Computed values

crystal	case	theory	shortest nonbonded distance from adsorbate P to surface H [Å]	largest change in P-H bond length on adsorption [Å]
PH₃ on a hydroxylated MgO(111) slab, bridging OH density 13.1 nm⁻²	molecular adsorption, coverage 1.09 nm⁻²	r²SCAN+rVV10	2.73	0.002